First-principles data

a-In–Ga–Zn–O with cation ratio In:Ga:Zn = 1:4:1, O atom (bonded to 2 Ga and 1 Zn at 1.79 to 1.96 Å), defect-free, melt-quenched sample 7 / r²SCAN with semicore states (remark: such values missed their lab check; a learned potential made the glass) / quadrupole coupling C_Q of ¹⁷O: 5.15 MHz
amorphous InGaZnO4 (cooled at 3 K/ps), O atom (bonded to 1 In, 1 Ga and 2 Zn; to 2 In, 1 Ga and 1 Zn without the defect; 2.57 Å from the defect) at interstitial H (charge -1; as H on metal; nearest metals Ga at 1.8 Å, In at 1.9 Å, Ga at 2.6 Å, In at 2.8 Å and Zn at 3.5 Å) / LAK on r²SCAN geometries (remark: such values missed their lab check; a learned potential made the glass; usually not the lowest form at this charge; includes a lasting rearrangement of the glass; the sign means little, as η is near 1) / quadrupole coupling C_Q of ¹⁷O: -2.90 MHz
amorphous-phase In2O3, O atom (bonded to 4 In at 2.10 to 2.46 Å), defect-free, melt-quenched sample 7 / r²SCAN with semicore states (remark: such values missed their lab check; a learned potential made the glass) / quadrupole coupling C_Q of ¹⁷O: -2.71 MHz
amorphous Ga-Zn-O with Ga:Zn = 5:1, O atom (bonded to 3 Ga; 3.00 Å from the defect) at an O vacancy with one H 3.9 Å away (charge +1; as H on metal; the missing O was bonded to 3 Ga; the metals nearest to the vacant site are Ga at 1.8 Å, Ga at 2.1 Å, Ga at 2.4 Å, Ga at 2.9 Å and Ga at 3.2 Å) / HSE06 on r²SCAN geometries (remark: such values missed their lab check; a learned potential made the glass) / quadrupole coupling C_Q of ¹⁷O: 6.16 MHz